BHCl2 adsorbed on Mo(110) was studied in detailed balance with unit sticking on RPBE//rev-vdW-DF2 (remark: the same calculation in rev-vdW-DF2 missed its lab check on binding energies), where its log10(kd/s⁻¹) for desorption at 200 °C equals 2.5, its log10(kd/s⁻¹) for desorption at 300 °C equals 5.0 and its log10(kd/s⁻¹) for desorption at 400 °C equals 6.7.
H2S adsorbed on fluorinated monoclinic HfO2(001), with 7.6 bridging F per nm² (coverage 0.95 per nm², intact) was studied in ωB97M-V//r²SCAN+rVV10 (remark: not checked against measurements; one of several forms of this termination; the surface is metastable, as it has a lower form), where its binding energy to the surface (negative if bound) equals -0.90 eV.